Simulation summary

According to r²SCAN with HSE06 band edges, aluminum incorporated on the germanium sublattice (Al_Ge) in GeSi₂O₆ [C2/c] (in the growth that favours it most) (remark: further charges may be stable) has a formation energy (charge 0, Fermi level at VBM) of 1.53 eV and a formation energy (charge -1, Fermi level at VBM) of 4.00 eV.
According to r²SCAN, SrMnO₂Cl [Cmcm] has a T_ord (mean field) of 244 K, a ΘCW of -257 K, a magnon band width of 31 meV and a speed of the fastest magnons of 13 km s⁻¹.
At the r²SCAN+rVV10 level, CaLaSb [I4/mmm] shows an electric field gradient asymmetry η at the lanthanum nucleus of 0.00 and an electric field gradient asymmetry η at the antimony nucleus of 0.00.
At the r²SCAN + spin-orbit coupling level, ScZr₃Ti₂ [P6̄2m] shows an orbital moment of Ti for a-axis magnetisation of -0.020 μB.
At the r²SCAN + spin-orbit coupling level, Na3LiNiRuO6 [C2] shows an orbital magnetic moment of nickel with spins along [0.54 0 1] of 0.051 μB, an orbital magnetic moment of ruthenium with spins along [0.54 0 1] of -0.014 μB and a Ru orbital magnetic moment (spin quantization axis along b) of -0.007 μB.
At the r²SCAN + spin-orbit coupling level, Fe₂RuIr₉ [P4/mmm] shows a magnetocrystalline anisotropy constant of 0.21 MJ/m³ and a magnetic anisotropy energy (MAE) of 0.11 meV per magnetic atom.
At the r²SCAN + spin-orbit coupling level, holes in Ba4SrTe5 [R-3m] shows a maximum PF/τ at 600 K of 16 ×10¹⁰ W/(m K² s) and a maximum PF/τ at 900 K of 31 ×10¹⁰ W/(m K² s).
At the r²SCAN+rVV10 level, La₆RhBr₁₀ [P1̄] shows a hole effective mass at 12° from [011̄] of 1.1 m_0, a hole effective mass at 16° from [11̄1̄] of 2.1 m_0 and a hole effective mass at 18° from [111] of 3.3 m_0.
According to r²SCAN+rVV10 with HSE06 band edges, Fm-3m HoAs(100) on Fm-3m PbF2(110) (remark: this method failed a lab check: a barrier's change between two metals on one substrate; 4f levels left out) has an n-SBH of 0.82 eV.
At the r²SCAN level, NbRu2Au [P4/mmm] shows an electric field gradient asymmetry η at the ruthenium nucleus of 0.39.
At the r²SCAN+rVV10 with HSE06 band edges level, PdS2 on GaSe (remark: this method failed a lab check: barrier for holes) shows a valence band offset ΔEv (positive if lower in the top layer) of -0.178 eV.
According to r²SCAN, V₂MoAl [P4₂/mmc] has a universal anisotropy index A^U of 0.88.